{"formula": "Mo3 W1(110)", "sg": "Fm3̄m", "case": "4.4 Å film", "xc": "r²SCAN", "mean NN distance [Å]": 2.551, "slab thickness d between the centres of the outermost atoms [Å]": 2.062, "shortest interatomic distance [Å]": 2.549}
{"formula": "C1 Ge4 Si5", "sg": "I4̄", "case": "neutral Si-on-Ge antisite, 40-atom cell, from the pure elements", "xc": "LAK", "remark": "doubtful: it includes the strain energy of another functional's geometry", "defect formation enthalpy ΔHf [eV]": -0.17}
{"formula": "S1 Sc1 Se1", "sg": "P2₁", "xc": "r²SCAN", "a-axis lattice constant [Å]": 3.866, "b lattice parameter [Å]": 5.026, "cell parameter along the c axis [Å]": 6.617, "ρ [g/cc]": 4.138, "mean NN distance [Å]": 2.534, "conventional-cell β [degrees]": 103.2}
{"formula": "Hf1 S4 Se2 Sn2", "sg": "C2/m", "xc": "HSE06+D3(BJ)", "electron effective mass m* [m_0]": 0.77}
{"formula": "C1 Ge1 V2(112̄0)", "sg": "R3m", "case": "7.4 Å film", "xc": "r²SCAN", "N(E) within ~0.2 eV of EF [states/eV per atom]": 0.599, "near-EF spin polarization [%]": 23.26}
{"formula": "Cu1 P2(001)", "sg": "P2₁/c", "case": "6.9 Å film", "xc": "PBEsol+D3(BJ)", "remark": "doubtful", "workfunction [eV]": 5.24}
{"formula": "HfZr2S3Se3", "sg": "Cm", "xc": "HSE06+D3(BJ)", "calculated minimum direct band gap [eV]": 1.627}
{"formula": "Nb2 O7 Sr3", "sg": "I4/mmm", "case": "vanadium dopant on a Nb site, 1 in 4", "xc": "HISS", "N(E) within ~0.4 eV of EF [states/eV per atom]": 0.049, "near-EF spin polarization [%]": -5.26, "total spin moment per cell [μ_B]": 3.167, "maximum atom-resolved spin moment [μ_B]": 2.264}
{"formula": "O2 Pb1 Sr1", "sg": "P4/mmm", "xc": "LDA", "remark": "doubtful: it includes the strain energy of another functional's geometry", "energy relative to the composition-weighted average of SrO and PbO in their Fm3̄m forms [meV/atom]": -46.30}
{"formula": "As2 Ta1(001)", "sg": "I4/mmm", "case": "8.5 Å film", "xc": "r²SCAN", "specific surface energy [J/m²]": 0.45}
{"formula": "Co1 Mn1 Pt6", "sg": "P4/mmm", "case": "neutral Co vacancy defect, 32-atom cell", "xc": "r²SCAN", "remark": "not the ground state", "N(E) within ~0.4 eV of EF [states/eV per atom]": 0.791, "near-EF spin polarization [%]": -3.63, "maximum atom-resolved spin moment [μ_B]": 4.192}
{"formula": "Cs2 Pb2 S1 Te2(010)", "sg": "C2/m", "case": "13.1 Å film", "xc": "GAM", "remark": "doubtful: it includes the strain energy of another functional's geometry", "specific surface energy [J/m²]": 0.19}